Calculated properties

BaGaSn intermetallic in P6₃/mmc
functional: r2SCAN meta-GGA
N(E_F) with SOC: 0.44 per eV per atom

MnTeS₄ in P2/m
functional: r²SCAN+rVV10
E_form: -0.31 eV/atom

GaAl₂CrS₆ (gallium aluminum chromium sulfide) in C2/c
functional: r2SCAN meta-GGA
elastic stiffness C44: 56.8 GPa
elastic stiffness C55: 46.0 GPa
elastic stiffness C66: 34.4 GPa
elastic stiffness C15: 4.6 GPa
elastic stiffness C25: 13.4 GPa
elastic stiffness C35: -14.4 GPa

ZnMnIn4S8 in Cm
functional: r²SCAN+rVV10
absolute value of eQV_zz/h at the manganese nucleus: 7.06 MHz
highest-frequency Mn NQR line: 2.11 MHz

Sc₂Pd₃Au₃ intermetallic in R32
functional: r2SCAN meta-GGA
optical absorption per unit volume of a small spherical particle in water between 400 and 700 nm: 13 μm²/μm³
optical absorption per unit volume of a small spherical particle in water between 700 and 1350 nm: 5.8 μm²/μm³

Ca₂FeGaO₅ (calcium iron gallium oxide) in Pnma
functional: r²SCAN+U
EFG V_zz (Ca): 2.86 ×10²¹ V/m²
Ca quadrupolar asymmetry parameter η_Q: 0.47
absolute value of eQV_zz/h at the calcium nucleus: 2.83 MHz
highest-frequency Ca NQR line: 0.592 MHz
EFG V_zz (Fe): 8.11 ×10²¹ V/m²
Fe quadrupolar asymmetry parameter η_Q: 0.29

NbIrB₃ (niobium iridium boride) in Cmcm
functional: r2SCAN meta-GGA
optical absorption per unit volume of a small spherical particle in water between 400 and 700 nm: 12 μm²/μm³
optical absorption per unit volume of a small spherical particle in water between 700 and 1350 nm: 4.5 μm²/μm³

BaCa₂Zn₃ intermetallic in P4/mmm
functional: r2SCAN meta-GGA
average QTAIM atomic volume of Ba: 30.2 Å³
average QTAIM atomic volume of Ca: 15.6 Å³
average QTAIM atomic volume of Zn: 33.8 Å³

C₁₀H₁₆O₅ in P1̄
functional: r²SCAN+rVV10 shifted to the HSE06 gap
RI at 589 nm (vibration direction 58° from a): 1.57
refractive index at 589 nm for light polarized at 43° to b: 1.60
index of refraction at 589 nm for light polarized 39° from the c-axis: 1.64

Pd₅GaP (palladium gallium phosphide) in P4/mmm
functional: r2SCAN meta-GGA
3p-projected electron count per P site in the occupied bands: 3.5
occupied P 3p band centre relative to E_F: -5.39 eV

Hf₃GeP₂ in Immm
functional: r2SCAN meta-GGA
imaginary part of the interband dielectric function at 3 eV: 14
imaginary part of the interband dielectric function at 5 eV: 11

Ni₂PtF₈ (nickel platinum fluoride) in C2/m
functional: r²SCAN+U
elastic stiffness C11: 149 GPa
elastic stiffness C12: 42.5 GPa
elastic stiffness C13: 55.4 GPa
elastic stiffness C22: 172 GPa
elastic stiffness C23: 53.5 GPa
elastic stiffness C33: 143 GPa

MgAgAu₂ intermetallic in Pmmn
functional: r2SCAN meta-GGA
imaginary part of the interband dielectric function at 3 eV: 3.7
imaginary part of the interband dielectric function at 5 eV: 3.8

C₁₂H₂₂Cl₂MgN₁₀O₆ in P1̄
functional: r²SCAN+rVV10
electron effective mass along b: 4.3 m0
m_e* at 4° from the (100) plane normal: 20 m0
electron m* at 6° relative to the c axis: 49 m0

K₂Cd₂SnTe₄ (potassium cadmium tin telluride) in C2/m
functional: r²SCAN + spin-orbit coupling
spin-splitting energy ΔE (VB): 0.00 meV
coefficient α of the SOC-induced valence-band spin splitting: 0.00 eV Å
conduction-band spin splitting: 0.00 meV
CB spin-splitting coefficient α: 0.00 eV Å

C15H9ClN4O in P-1
functional: r²SCAN+rVV10
shortest C–Cl bond length: 1.74 Å

TlCd(NO₂)₃ in R3
functional: r2SCAN meta-GGA
m_e* (DOS): 4.6 m0
N_C (300 K): 2.4e+20 per cm³
energy separation to the next conduction band: 0.00 eV
m_h: 1.8 m0
hole density-of-states effective mass: 7.9 m0
valence band effective density of states N_v at 300 K: 5.5e+20 per cm³

Mg₃PN in Pnma
functional: r2SCAN meta-GGA
elastic stiffness C11: 186 GPa
elastic stiffness C12: 51.6 GPa
elastic stiffness C13: 35.4 GPa
elastic stiffness C22: 186 GPa
elastic stiffness C23: 58.1 GPa
elastic stiffness C33: 202 GPa

Sc₅PdGa₂ intermetallic in I4/mcm
functional: r2SCAN meta-GGA
reflectivity for light of wavelength 450 nm: 36 %
reflectivity for light of wavelength 550 nm: 49 %
reflectivity for light of wavelength 633 nm: 58 %
reflectivity for light of wavelength 650 nm: 58 %

orthorhombic Ag₂SO₄ in Fddd
functional: r2SCAN meta-GGA
elastic shear modulus: 11.1 GPa
Young's modulus (Y): 31.6 GPa
Poisson's ratio (μ): 0.42
crystal density: 5.41 g/cm3
B: 64.1 GPa
A^U: 1.0
measured: density 5.4 g/cm³ (specific gravity relative to water)

Pu2OBr3 in C2/m
functional: r²SCAN+rVV10 shifted to the HSE06 gap
n_b(589 nm): 1.27
RI at 589 nm (vibration direction 57° from a): 1.87
index of refraction at 589 nm for light polarized 29° from the c-axis: 2.30

CuZrVS4 in Imma
functional: r2SCAN meta-GGA
plasma energy: 1.14 eV
RMS Fermi velocity: 1.84 ×10⁵ m/s
resistivity–mean free path product (ρλ): 79.0 ×10⁻¹⁶ Ω m²
minimum plasma frequency: 1.00 eV
maximum Drude plasma frequency: 1.24 eV
resistivity–mean free path product along the best axis: 63.9 ×10⁻¹⁶ Ω m²

Zn₆InGa₁₂ intermetallic in R3̄m
functional: r2SCAN meta-GGA
absolute value of eQV_zz/h at the indium nucleus: 238 MHz
highest-frequency In NQR line: 39.6 MHz

TlCuPdF₅ (thallium copper palladium fluoride) in Imma
functional: r2SCAN meta-GGA
N(E_F) with SOC: 0.14 per eV per atom